Calculated properties

| Compound | Space group | System | Theory | Remark | Result | expt. |
|---|---|---|---|---|---|---|
| Mg2Cd3S3Se2 | Imm2, #44 | -0.5% uniaxial strain parallel to [001] | MACE-MPA-0 (machine-learned potential) | - | volume 27 Å³/atom | - |
| Pu2Pd2In | P4/mbm, #127 | - | GGA-PBEsol | not the ground state | elastic constant C13 85.26 GPa; elastic constant C33 118.2 GPa; elastic constant C44 45.13 GPa; largest spin moment on one atom 4.843 μB; Poisson's ratio (Hill average) 0.353; longitudinal speed of sound in a polycrystal 3.288 km/s | - |
| V4CrFe3 | P4/mmm | - | r²SCAN | doubtful: it includes the strain energy of another functional's geometry | energy of formation 0.0 eV/atom | - |
| NiCo | Pmma, #51 | under 9 GPa pressure | PBEsol+SOC | - | theoretical band gap 0.0 eV | - |
| Co5Al4 | I4/mmm | -4.5% biaxial strain in the (001) plane, other dimensions held | MEAM (force field) | - | energy relative to the unstrained cell 62.37 meV/atom; mean in-plane stress, positive in tension -19.79 GPa | - |
| Pd3InSn2 | P-6m2, #187 | under 1 GPa pressure | SOGGA11 | - | volume 21 Å³/atom | - |
| Sr4Sn3Si | Pmm2, #25 | -3% uniaxial strain parallel to [001] | LDA | - | volume 30 Å³/atom | - |
| YPt2Ge2 | P4/nmm, #129 | - | CHGNet 0.3.0 (machine-learned potential) | - | volume 19 Å³/atom | - |
| VMnCoCu | Pmmm | - | LDA | doubtful | volume 11 Å³/atom | - |
| AgSbS2 | Pnma | - | OFR2 | - | theoretical band gap 1.2 eV | AgSbS2 (phase not stated): band gap = 1.72 eV |
| CdSnCl6 | R-3, #148 | - | optB86b-vdW | - | theoretical smallest direct gap 2.011 eV | - |
| C12H36Cl12O6S6Tc3 | P-1 | at 3 GPa | r²SCAN | - | largest spin moment on one atom 2.184 μB | - |